OFR2 run on MoAl5 (space group R-3c), Ag-for-Mo substitution, 12.5% Ag substitution finished: density of states N(E) averaged over approximately E_F ± 0.4 eV = 0.314 states/eV per atom
SOGGA run on V15Co (space group Cmmm), Mn-for-vanadium substitution (site 2 of 7), 3.33% Mn substitution finished: density of states N(E) averaged over approximately E_F ± 0.4 eV = 1.395 states/eV per atom
HSE06 run on Ir7Cu (space group Fm-3m), Au-for-Cu substitution, substituted fraction x = 1/4 finished: density of states N(E) averaged over approximately E_F ± 0.4 eV = 0.813 states/eV per atom
r2SCAN+D3(BJ)-ATM run on Y5Ag2In (space group I4/mcm), neutral O interstitial, 32-atom cell finished: density of states N(E) averaged over approximately E_F ± 0.4 eV = 1.022 states/eV per atom
r2SCAN+rVV10 run on Ru2Al3 (space group I4/mmm), Li substituting for Ru, 10% Li finished: density of states N(E) averaged over approximately E_F ± 0.4 eV = 0.287 states/eV per atom
r²SCAN run on Sr2MgIn7 (space group P-4m2), neutral C interstitial, 30-atom cell finished: density of states N(E) averaged over approximately E_F ± 0.4 eV = 0.303 states/eV per atom
WC run on HfTi2N (space group Cmmm), Cr substituting for Ti, 1 in 18 finished: density of states N(E) averaged over approximately E_F ± 0.4 eV = 0.570 states/eV per atom
r2SCAN+rVV10 run on MgMnSn4 (space group Fmmm), neutral Mn vacancy, supercell of 24 atoms finished: density of states N(E) averaged over approximately E_F ± 0.4 eV = 0.477 states/eV per atom, spin polarization ratio near the Fermi energy = -3.06 %, net spin magnetic moment per cell = 3.096 μB, highest spin moment of any atom = 3.679 μB
TM run on Sb3Se4 (space group R-3m), neutral Se vacancy (6-fold site), supercell of 49 atoms finished: density of states N(E) averaged over approximately E_F ± 0.4 eV = 0.250 states/eV per atom
r2SCAN+D3(BJ) run on Ir4CuAuZn6 (space group C2/m) finished: density of states N(E) averaged over approximately E_F ± 0.4 eV = 0.216 states/eV per atom, alloy formation enthalpy from the Cmmm parent compounds Ir2AuZn3 and Ir2CuZn3 = 4.339 meV per atom
PBEsol run on SrCu2O3 (space group Cmmm), Cl substituting for O (6-fold site), 1 in 18 finished: density of states N(E) averaged over approximately E_F ± 0.4 eV = 0.314 states/eV per atom
r²SCAN run on Y5Si3 (space group I4/mcm), neutral Si vacancy (10-fold site), 32-atom cell finished: density of states N(E) averaged over approximately E_F ± 0.4 eV = 1.016 states/eV per atom
optB86b-vdW run on MgCoPd6 (space group P4/mmm) finished: density of states N(E) averaged over approximately E_F ± 0.4 eV = 1.109 states/eV per atom, spin polarization ratio near the Fermi energy = -33.14 %, highest spin moment of any atom = 1.981 μB
LDA run on LaW2Si2C (space group P4/mmm), Bi-for-Si substitution, substituted fraction x = 1/8 finished: density of states N(E) averaged over approximately E_F ± 0.4 eV = 0.487 states/eV per atom
PBEsol run on Ti2ZnSb3 (space group P-4m2), Cd-for-Zn substitution, substituted fraction x = 1/4 finished: density of states N(E) averaged over approximately E_F ± 0.4 eV = 0.645 states/eV per atom
r2SCAN+D3(BJ) run on BaBi4O6Br2 (space group I4/mmm), neutral Bi vacancy (site 2 of 2), supercell of 26 atoms finished: density of states N(E) averaged over approximately E_F ± 0.4 eV = 0.133 states/eV per atom
HSE06 run on dizirconium silicide (space group P31m), Sn-for-Si substitution (site 1 of 2), substituted fraction x = 1/9 finished: density of states N(E) averaged over approximately E_F ± 0.4 eV = 0.515 states/eV per atom
HISS run on SrAg4 (space group I4/mmm), neutral Ag vacancy (8-fold site), 25-atom cell finished: density of states N(E) averaged over approximately E_F ± 0.4 eV = 0.292 states/eV per atom
HSE12s run on Y3Zn9Al2 (space group C2/m), Cd-for-Al substitution, substituted fraction x = 1/4 finished: density of states N(E) averaged over approximately E_F ± 0.4 eV = 0.388 states/eV per atom
PBEsol run on Ni3Sn (space group P6_3/mmc) (remark: doubtful: the average over energy may be far from the value at the Fermi level itself, and can even change the other way) finished: density of states N(E) averaged over approximately E_F ± 0.4 eV = 0.829 states/eV per atom
HSE06 run on TaNb4CN4 (space group I4mm), neutral N vacancy (site 4 of 4), supercell of 50 atoms (remark: doubtful: the average over energy may be far from the value at the Fermi level itself, and can even change the other way) finished: density of states N(E) averaged over approximately E_F ± 0.4 eV = 0.291 states/eV per atom
PBEsol run on Zr2HF (space group P-4m2) finished: density of states N(E) averaged over approximately E_F ± 0.4 eV = 0.471 states/eV per atom
PBEsol run on CaMg6Zn6 (space group P6/mmm), neutral Mg vacancy (12-fold site), supercell of 39 atoms finished: density of states N(E) averaged over approximately E_F ± 0.4 eV = 0.355 states/eV per atom
r2SCAN-L run on La2Ni4AgSb3 (space group P-4m2) finished: density of states N(E) averaged over approximately E_F ± 0.4 eV = 0.566 states/eV per atom
HSE06 run on Hf3TaAl2C2 (space group P3m1) finished: density of states N(E) averaged over approximately E_F ± 0.4 eV = 0.257 states/eV per atom
HSE06 run on Zr8Ga4CN3 (space group P-3m1), neutral Ga-on-Zr antisite defect (site 3 of 4), supercell of 48 atoms finished: density of states N(E) averaged over approximately E_F ± 0.4 eV = 0.285 states/eV per atom
MS-B86bl run on AuGeAs2 (space group I-42d) finished: density of states N(E) averaged over approximately E_F ± 0.4 eV = 0.406 states/eV per atom
r²SCAN run on Nb4N5 (space group I4/m), Hf substituting for Nb, 1 in 16 finished: density of states N(E) averaged over approximately E_F ± 0.4 eV = 0.207 states/eV per atom
LDA run on V2CS (space group R-3m) finished: density of states N(E) averaged over approximately E_F ± 0.4 eV = 0.698 states/eV per atom
HSE06 run on YbHg (space group Pm-3m), neutral Yb vacancy, 32-atom cell (remark: doubtful) finished: density of states N(E) averaged over approximately E_F ± 0.4 eV = 0.474 states/eV per atom
MS0 run on Ta4Cr3 (space group P6/mmm), neutral Ta vacancy (15-fold site), supercell of 28 atoms finished: density of states N(E) averaged over approximately E_F ± 0.4 eV = 0.920 states/eV per atom
r²SCAN run on Ag5InSn (space group C2/c), neutral In vacancy, supercell of 28 atoms finished: density of states N(E) averaged over approximately E_F ± 0.4 eV = 0.270 states/eV per atom